First-principles data

Ta$_3$AgAu$_2$ [#12] | RPA@r2SCAN (remark: doubtful: it includes the strain energy of another functional's geometry) | mixing energy relative to TaAu and TaAg in the P4/mmm structure: -23.10 meV per atom